Q: What does r²SCAN+D3(BJ) give for monoclinic CdAl4SbAs2PSe (No. 6) (remark: doubtful: it includes the strain energy of another functional's geometry)?
A: The mixing energy relative to CdAl4SbAs3Se and CdAl4SbP3Se in the Pm structure is -0.608 meV atom⁻¹.